{"compound": "tetragonal Si1 Ta2 (100) surface", "space_group": "I4/mcm", "system": "9.2 Å slab", "method": "r²SCAN", "workfunction [eV]": 3.73}
{"compound": "orthorhombic Rh2 Sn1 (110) surface", "space_group": "Pnma", "system": "6.7 Å slab", "method": "GGA-PBEsol", "workfunction [eV]": 4.59}
{"compound": "tetragonal Al2 Au2 Dy1 (100) surface", "space_group": "P4/nmm", "system": "4.3 Å slab", "method": "GGA-PBEsol", "workfunction [eV]": 3.94}
{"compound": "MgAg2Cu", "system": "(110) film, about 11 Å thick, with Cd for the outermost Ag", "method": "HSE", "remark": "doubtful", "workfunction [eV]": 4.21}
{"compound": "Ba1 In2 Rh1", "system": "(001) thin film, ca. 8 Å thick", "method": "r²SCAN", "workfunction [eV]": 3.64}
{"compound": "hexagonal Al1 Nb1 Ni2 (11-20) surface", "space_group": "P6_3/mmc", "system": "10.0 Å slab", "method": "r²SCAN", "workfunction [eV]": 4.69}
{"compound": "Ca2Pd6Sn", "space_group": "P-3m1", "system": "(0001) surface, 6.0 Å film", "method": "HSE", "workfunction [eV]": 4.24}
{"compound": "tetragonal Ag4 Pd5 Zn1 (110) surface", "space_group": "P4/mmm", "system": "6.0 Å slab", "method": "r²SCAN", "workfunction [eV]": 4.79}